Simulation summary

At the DFT (r2SCAN) level, Sc4B3Bi (No. 187) shows a calculated density of 5.26 g/cm3, an energy above the convex hull of competing phases of 57 meV/atom, a cohesive energy (E_coh) of 5.32 eV/atom and a DOS at EF of 0.48 per eV per atom.

At the DFT (r2SCAN) level, a (1 1 1)-oriented surface of Ni24Fe3Si5 (No. 221) shows a surface energy γ of 2.1 J/m².

According to r²SCAN+rVV10, SnNiY2Se6 (No. 12) has a volume of 23 Å³/atom.

According to r²SCAN+rVV10, Ga2NiSb3 (No. 4) has a calculated density of 7.09 g/cm3, an energy above the convex hull of competing phases of 159 meV/atom, a cohesive energy (E_coh) of 3.30 eV/atom and a DOS at EF of 0.37 per eV per atom.